First-principles data

r2SCAN meta-GGA run on GdC₂ (C2/c) finished: v_L (polycrystal) = 4.833 km s⁻¹, shear sound speed (polycrystalline) = 2.602 km s⁻¹, Debye temperature derived from elastic moduli = 353.6 K
PET-OMat-S (machine-learned potential) run on ordered V₆GaSi₀.₅Ge₀.₅ (Fm3̄) finished: v_L (polycrystal) = 5.407 km s⁻¹, shear sound speed (polycrystalline) = 2.050 km s⁻¹, Debye temperature derived from elastic moduli = 290.9 K
MACE-MPA-0 (machine-learned potential) run on VMnFeMg (F4̄3m) finished: v_L (polycrystal) = 5.556 km s⁻¹, shear sound speed (polycrystalline) = 2.902 km s⁻¹, Debye temperature derived from elastic moduli = 409.8 K
MACE-MPA-0 (machine-learned potential) run on LiLuNiSi (F-43m), on the lattice of LiScNiSi finished: v_L (polycrystal) = 5.894 km s⁻¹, shear sound speed (polycrystalline) = 3.347 km s⁻¹, Debye temperature derived from elastic moduli = 466.6 K
DFT (PBEsol) run on YIn3N4 (Pm-3m), on the lattice of ScIn3N4 finished: v_L (polycrystal) = 6.898 km s⁻¹, shear sound speed (polycrystalline) = 3.889 km s⁻¹, Debye temperature derived from elastic moduli = 559.4 K
HSE12s run on CuSn₂ (Fm3̄m), on the lattice of IrSn2 finished: v_L (polycrystal) = 3.670 km s⁻¹, shear sound speed (polycrystalline) = 1.311 km s⁻¹, Debye temperature derived from elastic moduli = 160.3 K
r2SCAN meta-GGA run on Ba₃SiO (Pm3̄m) finished: v_L (polycrystal) = 4.033 km s⁻¹, shear sound speed (polycrystalline) = 2.366 km s⁻¹, Debye temperature derived from elastic moduli = 249.2 K
DFT (PBEsol) run on CaIn₃ (Pm3̄m) finished: v_L (polycrystal) = 3.440 km s⁻¹, shear sound speed (polycrystalline) = 1.932 km s⁻¹, Debye temperature derived from elastic moduli = 219.1 K